ScTeCl (#59) was studied in optB86b-vdW, where its ρ equals 4.06 g/cc and its energy above the lowest-energy combination of other phases equals 40 meV atom⁻¹.

Li2In3Sn3 (#166) was studied in r²SCAN, where its ρ equals 5.36 g/cc, its energy above the lowest-energy combination of other phases equals 38 meV atom⁻¹, its cohesion energy equals 2.69 eV/atom and its DOS at EF equals 0.18 per eV per atom.

Within r²SCAN, Ca2MgHgS4 (#164) is found to have a ρ of 3.76 g/cc, an energy above the lowest-energy combination of other phases of 90 meV atom⁻¹ and a cohesion energy of 3.88 eV/atom.

Within r²SCAN, Bi3Ir8Sb5Se6S2 (#146) is found to have a ρ of 11.33 g/cc, an energy above the lowest-energy combination of other phases of 19 meV atom⁻¹ and a cohesion energy of 4.50 eV/atom.

Within r²SCAN, MgZr2S4 (Fd-3m) is found to have a ρ of 3.68 g/cc, an energy above the lowest-energy combination of other phases of 87 meV atom⁻¹, a cohesion energy of 5.28 eV/atom and a DOS at EF of 0.53 per eV per atom.

Within r²SCAN, CsZn2GeP3 (#40) is found to have a ρ of 4.52 g/cc, an energy above the lowest-energy combination of other phases of 7 meV atom⁻¹ and a cohesion energy of 2.91 eV/atom.

PdAu2Be3 (P-3m1) was studied in r²SCAN, where its ρ equals 11.94 g/cc, its cohesion energy equals 3.98 eV/atom and its DOS at EF equals 0.266 per eV per atom.

BiTeF (#129) was studied in r²SCAN, where its ρ equals 8.73 g/cc, its energy above the lowest-energy combination of other phases equals 192 meV atom⁻¹ and its cohesion energy equals 2.93 eV/atom.